DFT results

Task: estimate the HSE06 result for CaAgSb (Pnma).
Answer: theoretical least direct gap 0.83 eV, density 5.93 g/cm³ and energy above competing phases 6 meV/atom

Task: estimate the r²SCAN result for RhOF (F-43m).
Answer: density 5.35 g/cm³, energy above competing phases 128 meV/atom and cohesive energy 4.23 eV/atom

Q: What does r²SCAN give for Hg2Nb2O7 (Ima2) (remark: without LO-TO splitting)?
A: The highest zone-center phonon frequency is 878 cm⁻¹.

Q: What does isotropic Eliashberg theory in PBEsol give for orthorhombic BeLaSi3Th (No. 44)?
A: The superconducting temperature by isotropic Eliashberg theory is 0.0 K.